Within PBEsol+SOC, BaCoIrO<sub>6</sub> (barium cobalt iridium oxide) (space group P312) (remark: doubtful: it includes the strain energy of another functional's geometry) is found to have an enthalpy of mixing ΔH<sub>mix</sub> from the P-31m end members BaIr<sub>2</sub>O<sub>6</sub> and BaCo<sub>2</sub>O<sub>6</sub> of -44.98 meV atom⁻¹.